{"compound": "SnSiO4 (100)", "space_group": "#31", "system": "5.9 Å film", "method": "PBE", "remark": "doubtful: it includes the strain energy of another functional's geometry", "γ_surf [J m-2]": 0.78}
{"compound": "LiBe2PbGe", "space_group": "#129", "method": "PBEsol", "remark": "doubtful", "electronic DOS in a window of about ±0.2 eV centered on the Fermi energy [states/eV per atom]": 0.185}
{"compound": "HfTi3N4 (010)", "space_group": "#12", "system": "6.1 Å film", "method": "LDA", "electron work function [eV]": 3.63}
{"compound": "Mo2SeTe3", "space_group": "#156", "system": "Cl atom occupying a Se lattice site (site 2 of 2), 25% Cl", "method": "rVV10", "cell parameter a [angstrom]": 3.532, "cell parameter along the c axis [angstrom]": 27.91, "avg. dopant–NN distance (3 neighbors) [angstrom]": 2.668, "per-atom volume change ΔV/V_0 [%]": -0.231}
{"compound": "ZnCl2", "space_group": "#166", "system": "2D slab, 4 layers", "method": "PET-OMat-S+D3(BJ) (machine-learned potential)", "cleaving energy [J m-2]": 0.22}
{"compound": "TiSn3Si4S16", "space_group": "#119", "method": "PBE+D3(BJ)", "volumetric mass density [g/cm3]": 3.156, "average distance from each atom to its closest neighbor [angstrom]": 2.261, "cell parameter a [angstrom]": 7.013, "cell parameter along the c axis [angstrom]": 22.02, "average distance from Sn to its 4 nearest neighbors [angstrom]": 2.397, "average distance from Ti to its 4 nearest neighbors [angstrom]": 2.259}
{"compound": "W2Mo2S5Se3", "space_group": "#156", "system": "neutral W monovacancy (site 1 of 2), 36-atom cell, from the pure elements", "method": "PBE", "remark": "doubtful: it includes the strain energy of another functional's geometry", "formation energy [eV]": 6.00}
{"compound": "In6NP5", "space_group": "#3", "system": "neutral In-on-P antisite defect (site 3 of 3), 24-atom cell", "method": "AM05", "remark": "doubtful", "net spin magnetization integrated over the cell [μB]": 0.195, "highest spin moment of any atom [μB]": 0.052}
{"compound": "IrSe2", "space_group": "#12", "method": "LDA (VWN)", "electronic DOS in a window of about ±0.4 eV centered on the Fermi energy [states/eV per atom]": 0.290}
{"compound": "TiAl3-type NbGa3 (100)", "system": "3.8 Å film", "method": "PBEsol", "γ_surf [J m-2]": 1.84}
{"compound": "NiCu2", "system": "(010)-oriented slab, about 7 Å thick", "method": "PBE", "cell parameter a [angstrom]": 2.532, "lattice parameter b [angstrom]": 7.611, "average distance from each atom to its closest neighbor [angstrom]": 2.488, "thickness between the outermost atoms [angstrom]": 5.330}
{"compound": "Hg3STe2", "space_group": "#156", "system": "neutral Te monovacancy (site 1 of 2), 24-atom cell", "method": "r2SCAN", "avg. 1NN radial relaxation around the defect (+ outward, − inward) [angstrom]": 0.558, "max. displacement of host atoms [angstrom]": 0.700}
{"compound": "Ge", "system": "substitutional B, 1 in 54", "method": "PET-OMAD-S (machine-learned potential)", "energy of substitution [eV]": 0.70}
{"compound": "NbMoSe4", "system": "2D slab", "method": "PBE", "electron work function [eV]": 5.48}
{"compound": "LiBiCl6", "space_group": "R-3", "method": "PBEsol", "cell parameter a [angstrom]": 6.298, "cell parameter along the c axis [angstrom]": 17.14}
{"compound": "CuGaW2O8", "space_group": "#3", "system": "neutral Cu-on-W antisite defect (6-fold site), 24-atom cell, from the pure elements", "method": "PBE", "formation energy [eV]": 8.03}